Within r²SCAN, Au1 O6 Ru2 Y1 in Cm is found to have a total density of states (TDOS) at E_F of 0.16 per eV per atom.

Within r2SCAN+rVV10, the (001) surface plane of Bi1 La1 O1 S1 Se1 in P4/nmm is found to have a γ_surf of 0.27 J/m2.

Cu3 Ga1 O3 in C2/m was studied in r²SCAN (remark: the magnetic order is undecided), where its net magnetization equals 0.06 μB per atom.

Mo2 O6 Sr1 in Pbcn was studied in r²SCAN, where its calculated smallest direct band-gap energy E_g,dir equals 0.58 eV.

Within r²SCAN, the (100) surface plane of Bi1 F6 K1 Tl1 in P2_1/c is found to have an ionization energy of 6.71 eV.

The (001) surface plane of Ba1 Fe1 H1 Hf1 N2 P1 Sr1 in P4/nmm was studied in r²SCAN, where its γ_surf equals 0.16 J/m2.

Within anisotropic Eliashberg theory in PBEsol, Co2 N3 Ti4 in P4/mmm is found to have a T_c (aniso. Eliashberg) of 1.9 K.

Within r²SCAN, Ba6 Ni3 O11 in Immm is found to have an incompressibility of 95 GPa.

Within HSE, H6 Ir1 Li3 in P-31m is found to have a calculated electronic band gap of 4.80 eV.

Within r²SCAN, Mn2TiSi in Fm-3m is found to have a shear modulus of elasticity of 105 GPa and an elastic modulus of 270 GPa.

Within r2SCAN+rVV10, Al3 N1 Te3 in P-3m1 is found to have an E_form of -0.54 eV atom⁻¹.

Cu1 Ga1 Pt2 in I4/mmm was studied in r²SCAN, where its net magnetization equals 0.00 μB per atom.

Within r2SCAN+DMFT at 600 K with a fixed double counting, paramagnetic, NiMoN2 in Amm2 is found to have an energy gap from paramagnetic DMFT of 0.0 eV, a ratio of the DMFT effective mass to the band mass of 1.50, a linear specific-heat coefficient γ (DMFT, per f.u.) of 5.0 mJ/(mol K²), a maximum root-mean-square z component of the instantaneous local moment in DMFT of 1.66 Bohr magnetons and a maximum persistent local magnetic moment along one axis in the paramagnetic state (DMFT) of 0.23 Bohr magnetons.

Bi2 Fe1 Te5 Zn1 in P2/m was studied in r2SCAN+rVV10, where its largest atom-resolved magnetic moment equals 3.27 Bohr magnetons, its magnetic polarization J equals 0.00 T and its energetic preference for ferromagnetism over the lowest-lying alternative ordering equals -52 meV per magnetic atom.

Ca1 Ge6 Se8 Sn1 in Immm was studied in r2SCAN+rVV10, where its V/N equals 23.1 A^3/atom.

Ir4 Si3 in R-3m was studied in r²SCAN, where its net magnetization equals 0.00 μB per atom.